Computed values

| compound | symmetry | system | theory | remark | result |
|---|---|---|---|---|---|
| YNiGa2 | #63 | crystal structure from r2SCAN, cell edges a, c, b in order of increasing length | r²SCAN + Boltzmann transport with a constant mean free path | this method missed its lab check; so anisotropic that a polycrystal's value can lie far from the mean | ordinary Hall effect (OHE) coefficient in a weak a-axis magnetic field at 295 K (negative for electrons) 0.191 ×10⁻¹⁰ m³/C; 295 K ordinary Hall coeff. (low field, B along b, − for electrons, + for holes) 4.50 ×10⁻¹⁰ m³/C; low-field ordinary Hall coefficient R_H at 295 K for B ∥ c 2.65 ×10⁻¹⁰ m³/C; ordinary R_H at 295 K (low-field limit, directional average, negative if electron-like) 2.44 ×10⁻¹⁰ m³/C |
| WNiP | #189 | after r2SCAN structural relaxation | PBEsol + Boltzmann transport with a constant relaxation time | the same calculation in r2SCAN missed its lab check on Hall coefficients for a constant mean free path | ordinary Hall effect (OHE) coefficient in a weak a-axis magnetic field at 295 K (negative for electrons) -8.99 ×10⁻¹⁰ m³/C; low-field ordinary Hall coefficient R_H at 295 K for B ∥ c -9.70 ×10⁻¹⁰ m³/C; ordinary R_H at 295 K (low-field limit, directional average, negative if electron-like) -9.23 ×10⁻¹⁰ m³/C |
| ScCu4In | #216 | - | r²SCAN + Boltzmann transport with electron-phonon scattering | this method missed its lab check on Hall coefficients for a constant mean free path | initial slope dρ_H/dB of the ordinary Hall resistivity at 295 K (negative if electron-like) -203 ×10⁻¹⁰ m³/C; phonon-limited Hall mobility μ_H at 295 K 680 cm2/V·s |
| CsCl-type LuPd | Pm-3m | - | PBEsol + Boltzmann transport with electron-phonon scattering | the same calculation in r2SCAN missed its lab check on Hall coefficients for a constant mean free path; the phonons aren't converged | initial slope dρ_H/dB of the ordinary Hall resistivity at 295 K (negative if electron-like) -0.814 ×10⁻¹⁰ m³/C; phonon-limited Hall mobility μ_H at 295 K 10 cm2/V·s |
| LuHCl | R-3m | r2SCAN structure | LAK + Boltzmann transport with a constant mean free path | the same calculation in r2SCAN missed its lab check; without dispersion, so weakly bound layers or chains may lie too far apart; a component's sign depends on the scattering that is assumed; so anisotropic that a polycrystal's value can lie far from the mean | ordinary Hall effect (OHE) coefficient in a weak a-axis magnetic field at 295 K (negative for electrons) -93.3 ×10⁻¹⁰ m³/C; low-field ordinary Hall coefficient R_H at 295 K for B ∥ c -27.3 ×10⁻¹⁰ m³/C; ordinary R_H at 295 K (low-field limit, directional average, negative if electron-like) -71.3 ×10⁻¹⁰ m³/C |
| CdPd3O4 | #223 | after r2SCAN structural relaxation | PBEsol + Boltzmann transport with a constant relaxation time | the same calculation in r2SCAN missed its lab check on Hall coefficients for a constant mean free path; it has a gap, or nearly one, in some functional, so may be no metal; the mean Hall coefficient's sign depends on the scattering that is assumed | initial slope dρ_H/dB of the ordinary Hall resistivity at 295 K (negative if electron-like) 1.36 ×10⁻¹⁰ m³/C |
| CaCu2Sn2 | #12 | r2SCAN-relaxed structure, b < c < a | HSE06 + Boltzmann transport with a constant relaxation time | the same calculation in r2SCAN missed its lab check on Hall coefficients for a constant mean free path | ordinary R_H at 295 K (low-field limit, directional average, negative if electron-like) 1.58 ×10⁻¹⁰ m³/C |
| BaPd2Sb2 | #129 | after r2SCAN structural relaxation | r²SCAN+SOC + Boltzmann transport with a constant relaxation time | the same calculation in r2SCAN missed its lab check on Hall coefficients for a constant mean free path; so anisotropic that a polycrystal's value can lie far from the mean | ordinary Hall effect (OHE) coefficient in a weak a-axis magnetic field at 295 K (negative for electrons) -0.341 ×10⁻¹⁰ m³/C; low-field ordinary Hall coefficient R_H at 295 K for B ∥ c -1.35 ×10⁻¹⁰ m³/C; ordinary R_H at 295 K (low-field limit, directional average, negative if electron-like) -0.677 ×10⁻¹⁰ m³/C |
| Sn4P3 (tetratin triphosphide) | #166 | after r2SCAN structural relaxation | LAK + Boltzmann transport with a constant mean free path | the same calculation in r2SCAN missed its lab check; the mean Hall coefficient's sign depends on the scattering that is assumed | ordinary Hall effect (OHE) coefficient in a weak a-axis magnetic field at 295 K (negative for electrons) 2.32 ×10⁻¹⁰ m³/C; low-field ordinary Hall coefficient R_H at 295 K for B ∥ c 3.70 ×10⁻¹⁰ m³/C; ordinary R_H at 295 K (low-field limit, directional average, negative if electron-like) 2.78 ×10⁻¹⁰ m³/C |
| θ-CuGa2 | #123 | after r2SCAN structural relaxation | r²SCAN+SOC + Boltzmann transport with a constant mean free path | the same calculation in r2SCAN missed its lab check; a component's sign depends on the scattering that is assumed | ordinary Hall effect (OHE) coefficient in a weak a-axis magnetic field at 295 K (negative for electrons) -0.483 ×10⁻¹⁰ m³/C; low-field ordinary Hall coefficient R_H at 295 K for B ∥ c 0.607 ×10⁻¹⁰ m³/C; ordinary R_H at 295 K (low-field limit, directional average, negative if electron-like) -0.120 ×10⁻¹⁰ m³/C |
| La2TeI2 | R-3m | r2SCAN structure | PBEsol + Boltzmann transport with a constant mean free path | the same calculation in r2SCAN missed its lab check; without dispersion, so weakly bound layers or chains may lie too far apart; the mean Hall coefficient's sign depends on the scattering that is assumed; so anisotropic that a polycrystal's value can lie far from the mean; numerically unsure, as it hardly conducts in one direction | ordinary Hall effect (OHE) coefficient in a weak a-axis magnetic field at 295 K (negative for electrons) -7.37 ×10⁻¹⁰ m³/C; low-field ordinary Hall coefficient R_H at 295 K for B ∥ c -8.31 ×10⁻¹⁰ m³/C; ordinary R_H at 295 K (low-field limit, directional average, negative if electron-like) -7.68 ×10⁻¹⁰ m³/C |
| rutile platinic oxide | - | after r2SCAN structural relaxation | LAK + Boltzmann transport with a constant relaxation time | the same calculation in r2SCAN missed its lab check on Hall coefficients for a constant mean free path; it has a gap, or nearly one, in some functional, so may be no metal; the lattice has imaginary phonons at 295 K in one or more functionals; a component's sign depends on the scattering that is assumed | ordinary Hall effect (OHE) coefficient in a weak a-axis magnetic field at 295 K (negative for electrons) -46.9 ×10⁻¹⁰ m³/C; low-field ordinary Hall coefficient R_H at 295 K for B ∥ c -24.2 ×10⁻¹⁰ m³/C; ordinary R_H at 295 K (low-field limit, directional average, negative if electron-like) -39.3 ×10⁻¹⁰ m³/C |
| hexagonal Pd2Ge | #189 | after r2SCAN structural relaxation | r²SCAN+SOC + Boltzmann transport with a constant relaxation time | the same calculation in r2SCAN missed its lab check on Hall coefficients for a constant mean free path; the mean Hall coefficient's sign depends on the scattering that is assumed | ordinary Hall effect (OHE) coefficient in a weak a-axis magnetic field at 295 K (negative for electrons) 2.15 ×10⁻¹⁰ m³/C; low-field ordinary Hall coefficient R_H at 295 K for B ∥ c -5.20 ×10⁻¹⁰ m³/C; ordinary R_H at 295 K (low-field limit, directional average, negative if electron-like) -0.300 ×10⁻¹⁰ m³/C |
| MgCu2 | #227 | after r2SCAN structural relaxation | HSE06 + Boltzmann transport with a constant relaxation time | the same calculation in r2SCAN missed its lab check on Hall coefficients for a constant mean free path | initial slope dρ_H/dB of the ordinary Hall resistivity at 295 K (negative if electron-like) -1.19 ×10⁻¹⁰ m³/C |
| TaRh2 | #62 | r²SCAN meta-GGA geometry, axes labelled c, a, b from longest to shortest | HSE06 + Boltzmann transport with a constant mean free path | the same calculation in r2SCAN missed its lab check | ordinary Hall effect (OHE) coefficient in a weak a-axis magnetic field at 295 K (negative for electrons) 2.30 ×10⁻¹⁰ m³/C; 295 K ordinary Hall coeff. (low field, B along b, − for electrons, + for holes) 11.9 ×10⁻¹⁰ m³/C; low-field ordinary Hall coefficient R_H at 295 K for B ∥ c 12.4 ×10⁻¹⁰ m³/C; ordinary R_H at 295 K (low-field limit, directional average, negative if electron-like) 8.87 ×10⁻¹⁰ m³/C |
| Sc2Os5B4 | #55 | after r2SCAN structural relaxation, unit cell with c < a < b | PBEsol + Boltzmann transport with a constant relaxation time | the same calculation in r2SCAN missed its lab check on Hall coefficients for a constant mean free path; so anisotropic that a polycrystal's value can lie far from the mean | ordinary Hall effect (OHE) coefficient in a weak a-axis magnetic field at 295 K (negative for electrons) 2.30 ×10⁻¹⁰ m³/C; 295 K ordinary Hall coeff. (low field, B along b, − for electrons, + for holes) -26.8 ×10⁻¹⁰ m³/C; low-field ordinary Hall coefficient R_H at 295 K for B ∥ c -11.8 ×10⁻¹⁰ m³/C; ordinary R_H at 295 K (low-field limit, directional average, negative if electron-like) -12.1 ×10⁻¹⁰ m³/C |